Simulation summary

compound, symmetry, system, functional, total magnetization of the cell [μB], highest spin magnetic moment among all atomic sites [μB]
rutile TiO2, "P42/mnm, #136", "Ir substitutional on Ti (Ir_Ti), 1 out of 8", r2SCAN+rVV10, 1, 0.505
CuTiO3, P-1, "N substituting for O (site 3 of 3), 1 in 18", r2SCAN+D3(BJ), 1, 0.660
LiCO2, P21/c, "B substituting for C, 1 in 8", TASK, 0.999, 0.217
orthorhombic CdSnO3, -, "Ga substitutional on Sn (Ga_Sn), 1 out of 8", DFT (PBEsol), 0.925, 0.100